First-principles data

[PBEsol at r²SCAN's lattice] beta-SiC, B(C)–P(Si), 3C polytype, charge 0, C3v symmetry: average distance between the defect P atom and 3 neighboring C atoms = 1.838 Å, B-P bond distance at the defect site = 1.845 Å